At the PBEsol level, Sr<sub>2</sub>Pd<sub>4</sub>InGa [C2/c] shows a formation energy per atom of -0.65 eV per atom.

According to r²SCAN+rVV10, the RuRhZnSn (110) surface [F-43m] (6.5 Å thick layer) has a calculated energy gap of 0.00 eV.

At the HSE06 level, BaSrBi<sub>2</sub>O<sub>6</sub> [Cm] shows an atomic volume of 16.0 A^3/atom.

According to PBEsol, a neutral Ba vacancy in Ba2ZrMoO6 [I4/mmm] (30-atom cell) has a density of states N(E) averaged over approximately E<sub>F</sub> ± 0.4 eV of 0.333 states/eV per atom, a spin polarisation near the Fermi level of 3.87 %, a total spin magnetic moment of the cell of 0.273 μ_B and a largest local spin magnetic moment μ<sub>spin</sub> of 0.208 μ_B.

According to HSE06@PBE, a two-dimensional crystal of Bi<sub>2</sub>Sb<sub>2</sub>STe<sub>5</sub> has a calculated largest energy gap near the Fermi level of 1.021 eV and a calculated energy of the lowest unoccupied state relative to the highest occupied state of 1.021 eV.

At the HSE06 level, the Ba<sub>2</sub>Ag<sub>3</sub>Se<sub>2</sub>S<sub>2</sub> (100) surface [I4/mmm] (7.1 Å thick layer) (remark: doubtful: it includes the strain energy of another functional's geometry) shows a surface energy of 0.41 J/m².

At the HSE06 level, the (100) surface of Ba3Ge4 [Immm] (6.4 Å film) shows a density of states N(E) averaged over approximately E<sub>F</sub> ± 0.2 eV of 0.449 states/eV per atom.

According to r2SCAN, La<sub>3</sub>Ag<sub>2</sub>Al<sub>7</sub> [R-3m] has a density of states N(E) averaged over approximately E<sub>F</sub> ± 0.4 eV of 0.378 states/eV per atom.

According to HSE06, the NiAgAl<sub>3</sub> (11-20) surface [R3m] (5.7 Å thick layer) has a work function φ of 4.29 eV.

At the PBEsol level, Ni<sub>2</sub>H [P-3m1] shows a density of states N(E) averaged over approximately E<sub>F</sub> ± 0.4 eV of 1.428 states/eV per atom, a spin polarisation near the Fermi level of -16.42 % and a largest local spin magnetic moment μ<sub>spin</sub> of 0.148 μ_B.

According to PBEsol, a two-dimensional crystal of CrMnSe<sub>4</sub> has a density of states N(E) averaged over approximately E<sub>F</sub> ± 0.4 eV of 0.488 states/eV per atom, a spin polarisation near the Fermi level of 45.74 % and a largest local spin magnetic moment μ<sub>spin</sub> of 2.842 μ_B.

According to PBEsol, the ScRh<sub>4</sub>Ga<sub>3</sub> (10-10) surface [R-3m] (3.7 Å thick layer) has a surface energy of 2.04 J/m².